Calculated properties

According to DFT (r2SCAN), Ca₃MgO (Pm3̄m) has a formation energy of -1.24 eV atom⁻¹.
According to hybrid DFT (HSE06), LaInS3 (Pnma) has a theoretical energy gap of 1.79 eV.
At the DFT (r2SCAN) level, the (114) surface of Ca3Ga2Ge3 (Pnma) shows a work function φ of 3.71 eV.
According to r2SCAN+rVV10, Mg₂ZnS₃ (Cc) has a crystallographic density Dx of 2.71 g/cm³, a ΔE vs. competing phases of 50 meV/atom and a cohesive energy Ec of 3.83 eV atom⁻¹.